AlFBrI [R3m, rhombohedral] by SevenNet-l3i5+D3(BJ) (machine-learned potential) => E$_{f}$ -1.34 eV per atom
GaGe$_{5}$ [P-6m2, hexagonal] by r²SCAN => DOS near E$_{F}$ (about ±0.2 eV) 0.434 states/eV per atom, orientationally averaged unscreened plasma frequency 11.26 eV, Drude ħω_p (ab-plane component) 11.55 eV, Drude plasma energy ħω_p along the c axis 10.66 eV, direction-averaged ρλ 5.761 10⁻¹⁶ Ω m², in-plane ρ$_{0}$ × λ (⊥ c) 5.492 10⁻¹⁶ Ω m²